Simulation summary

BiSbTe3 in P2/m, monoclinic, point defect Ru_Bi, ordered alloy, chemical potentials referenced to the elemental phases | rev-vdW-DF2 with HSE06 band edges (remark: an unsure finite-size correction; not checked against measurements) | formation energy (E_F = E_g/2): 1.13 eV | favoured charge state with the Fermi energy at the middle of the band gap: -1 e
TiO2(001) (anatase, initially bare) after HF adsorption to a surface coverage of 7.0 per square nanometer, reaction HF(g) → HF(surface, split or whole), 1.28 nm² supercell | HSE06//r2SCAN+rVV10 (remark: not checked against measurements; a rebuilt layer, which a real surface needn't reach; the starting surface has a lower form) | average reaction energy from zero to this coverage: -1.47 eV | mean energy of reaction for raising the coverage from 5.5 per nm² to this value: -0.93 eV
near-interface O vacancy with incorporated H in the HfO2/Si(001) stack, located 6.5 Å into the amorphous HfO2 film from interface 1, the upper (001) silicon surface | HSE06 (remark: one site in one model; the passivant doesn't stay bonded at the defect; its depth differs with its charge; this method missed its lab check) | isotropic Hf-177 hyperfine coupling constant of the atom with the largest spin density, charge state +2: 122.6 MHz
Ge in place of one Si atom 2.6 Å below the Si/Ti-terminated Ti5Si3(0001) surface | rev-vdW-DF2 (remark: this method missed its lab check on pure metals; reference state: run without spin, though it may be magnetic) | segregation energy ΔE_seg referenced to a like site 5.1 Å beneath the surface (negative values favour this site): 0.01 eV
clean (001) face of TiSi2 in the C54 structure, surface Ti atom (bonded to 8 Si, and to O and C of the adsorbate; 0.1 Å above the adsorbate-free surface's top heavy atom) beside reacted Co(CO)3(NO) (split into C3CoO3 (on Si and Ti), N (on Si and Ti) and O (on Si and Ti)), surface concentration Γ = 0.64 nm⁻² | r2SCAN+rVV10 (remark: the thin slab distorts; the surface is metastable, as it has a lower form; other products may be lower) | minimum Ti–Si bond length: 2.55 Å | largest bonded Ti–Si distance: 2.85 Å | Ti(surface)-O(adsorbate) bond distance: 2.11 Å | Ti(surface)-C(adsorbate) bond distance: 2.26 Å
sublimation 1/2 Nb2(OiPr)8(OMe)2(s) → NbC13H31O5(g), molecular solid of P-1 symmetry, primitive cell containing 1 formula unit, packing assumed from the corresponding tantalum compound | rev-vdW-DF2 (remark: this method missed its lab check on differences between like compounds; this functional's sublimation energies depend on the pseudopotentials) | E_sub (no ZPE or thermal corrections): 142.7 kJ/mol | solid-to-gas enthalpy change at 298 K: 138.8 kJ/mol
bixbyite diindium trioxide, point defect Au_In, charge +1, spin 1/2, on the In site with 6 O at a mean 2.18 Å, about Ci symmetry, nucleus: In with 6 O at 2.12 to 2.27 Å, 3.38 Å from the atom with the most spin, mean of 2 alike | PBEsol on HSE06 geometries (remark: this charge is never the stable one) | Voronoi spin population of the atom: 0.000 electrons
α-cristobalite SiO2(101) slab with a surface concentration of 4.9 F atoms per nm², ligand transfer F* + Ga(NMe2)3 → NMe2* + GaF(NMe2)2, which hands NMe2 to a top Si atom (originally bonded to 3 O and 1 F), 1.63 nm² supercell | rev-vdW-DF2//r2SCAN+rVV10 (remark: r2SCAN+rVV10 missed its lab check on barriers; a lower path may exist) | activation energy E_a, referenced to the adsorbed state: 0.35 eV | energy of the TS referenced to the separated reactants: -0.14 eV | reverse barrier height referenced to the adsorbed products: 0.48 eV | overall energy barrier, desorption included (largest energy rise from any state to any later state): 0.54 eV
gallium mononitride, Al_Ga–Mg_Ga complex, charge 0, spin 1/2, about C1 symmetry, nucleus: Ga with 4 N at 1.91 to 1.96 Å, 5.0 Å from the atom with the most spin | r2SCAN on HSE06 geometries (remark: may not be the lowest state of this charge; not fully relaxed; the cell is far too small for this state) | ⁶⁹Ga quadrupole coupling constant: -10.7 MHz | Voronoi spin population of the atom: 0.000 electrons
hydrogen-terminated germanium (111) with one Ge-H bond per top-layer atom, etch step (*Ge)GeHF2 + HF(g) → *GeH + GeHF3(g) (HF breaking the last Ge-Ge back bond), cell area 1.25 nm² | r2SCAN+rVV10 | difference in outward supercell dipole between the transition state and the starting surface (TS minus surface): 0.05 e Å | q_Hirshfeld(reacting F, TS): -0.22 e | q_Hirshfeld(reacting H, TS): 0.02 e | post-reaction outward dipole of the simulation cell minus that of the pre-reaction surface (any gas-phase product excluded): 0.27 e Å
the gas-phase ligand exchange Ni(CH2CHCH2)Cp + Ga(CH3)3 → Ni(CH3)Cp + Ga(CH2CHCH2)(CH3)2 | ωB97X-D3(BJ) | Ni-C distance (new bond, first product): 1.95 Å | Mayer bond order of the new Ni-C bond in the first product: 1.05 | Hirshfeld atomic charge of nickel in product 1: 0.28 e | Ga-C distance (new bond, second product): 1.99 Å | Ga–C Mayer bond order in the second product (new bond): 1.19 | Ga Hirshfeld charge (product 2): 0.48 e
amorphous mixed oxide of indium, gallium and zinc in the atomic proportions 5:1:6, In atom (bonded to 4 O and 1 H; to 5 O without the defect; 2.09 Å from the defect) at an O vacancy holding one H (charge +1; as H on metal; the missing O was bonded to 2 In and 2 Zn; nearest metals Zn at 2.0 Å, In at 2.1 Å, In at 2.1 Å, Ga at 3.7 Å and Ga at 3.7 Å) | HSE06 on r2SCAN geometries (remark: such values missed their lab check, which had only other elements; a learned potential made the glass; includes a lasting rearrangement of the glass) | ¹¹⁵In quadrupolar coupling constant C_Q: -181 MHz
SiH3CH3* → SiH2CH3* + H* on the Si-terminated tetragonal MoSi2(112) surface with 4.0 N(CH3)2/nm² preadsorbed, supercell area of 1.24 nm² | optB88-vdW//rev-vdW-DF2 (remark: the same calculation in rev-vdW-DF2 missed its lab check on clean surfaces' barriers; the barrier may be too high, as the path starts above the reactants' lowest state; the saddle has no imaginary mode on a rigid slab; the barrier may be too low, as DFT didn't follow the whole path; it binds differently on the clean surface) | change in transition-state energy from the clean surface, with both energies relative to the gas: 0.65 eV
(Mg, Nb) co-doped monoclinic ZrO2 (P21/c) with 6.25% Mg and 12.5% Nb on the cation sites, fully relaxed Zr26Nb4Mg2O64 supercell, one special quasi-random structure | r2SCAN+rVV10 | theoretical density: 5.751 g cm⁻³ | effective polar phonon wavenumber: 342 1/cm
GaAlSb2 in P-4m2, I on Sb's site, an ordered alloy, in the growth that favours it most, with chemical potentials relative to the elements of -1.06 eV for I and -0.41 eV for Sb | r2SCAN+rVV10 with HSE06 band edges (remark: not checked against measurements) | formation energy (charge +2, Fermi level at VBM): 0.78 eV | formation energy (charge 0, Fermi level at VBM): 2.54 eV | formation energy (charge -1, Fermi level at VBM): 3.95 eV | formation energy (charge -2, Fermi level at VBM): 5.46 eV | formation energy (E_F = E_g/2): 1.88 eV
ZrSi2 in Cmcm, dissolved Cu, rich limits set by the pure elements or spontaneous vacancies, ignoring other compounds | RPBE on r2SCAN geometries (remark: the same calculation in r2SCAN missed its lab check) | Q (V_Zr mechanism, equilibrium, Zr-rich, from the most stable site): 10.12 eV | equilibrium E_a for Si-vacancy-assisted diffusion from the ground-state site, Zr-rich: 1.30 eV | equilibrium E_a for Zr-vacancy-assisted diffusion from the ground-state site, Si-rich: 5.97 eV | Q (V_Si mechanism, equilibrium, Si-rich, from the most stable site): 2.13 eV